Simulation summary

Compound; Space group; Theory; Change of the gap with temperature near 300 K at a fixed lattice [meV/K]; Electronic permittivity in PBEsol; Static permittivity in PBEsol; Mean energy of the polar phonons in PBEsol [meV]
Si5O4Se6; I-4; DFT-PBEsol; -1.053; 3.10; 3.9; 73